DFT results

Ca3Al2O6 (space group I4/mmm) by PBE0 => net spin moment 0.00 μB/atom
BaTi2As2O (space group P4/mmm, No. 123) by r²SCAN => net spin moment 0.00 μB/atom
Ca(OH)Cl (space group P63mc, No. 186) by HSE06+D3 => maximum phonon frequency ω_max at Γ (HSE06, no NAC) 3814 cm^-1, fraction of the total IR intensity in the strongest line (HSE06) 33 %, integrated molar absorption coefficient of the strongest IR line at the HSE06 level 479 km/mol per formula unit, total IR intensity per unit volume (HSE06) 23.58 km/mol per Å³
CdAlSbS (space group R3m) by AMSET without the carriers' screening of phonons (r2SCAN's bands fitted to HSE06's, with spin-orbit coupling) => POP share of the total electron scattering rate at 900 K (pure crystal) 97 %, AMSET n-type PF_best/PF_worst at 900 K and the optimal doping for the best axis 1.4, n-type PF_max at 900 K (AMSET, best axis) 9.0 μW/(cm K²), electrical conductivity at an electron concentration of 10¹⁹ cm⁻³ and 900 K (AMSET) 102 S/cm, μe (n = 10¹⁹ cm⁻³, 900 K, AMSET) 64 cm2/V·s
c-BAs, (311) face by r2SCAN+rVV10 (remark: may be polar) => surface energy σ 1.85 J/m²
SrMnSb2 (strontium manganese antimonide) (space group P4/nmm, No. 129) by r2SCAN+DMFT at 600 K with a fixed double counting (remark: with mostly assumed scattering) => paramagnetic DMFT electronic thermal conductivity at 600 K 30.9 W m-1 K-1
CdGa4As4Se (space group R3m) by r²SCAN => volume per atom 23.8 Å^3/atom
Ta2B (space group I4/mcm), (103) surface by r²SCAN => surface energy σ 3.30 J/m²
LuMoO4 (lutetium molybdenum oxide) (space group C2/c, No. 15) by r2SCANh => volume per atom 11.7 Å^3/atom
inverse spinel NiGa2O4 (space group Imma, No. 74) by r2SCAN+U => net spin moment 0.00 μB/atom
AgHgSeF (space group Pmma), (111) surface by r²SCAN => IP 5.21 eV
CdSiSb2 (space group I-42d) by r2SCAN+rVV10 => crystallographic density Dx 5.33 g/cm3, ΔE vs. competing phases 79 meV per atom, cohesive energy of the solid 2.90 eV atom⁻¹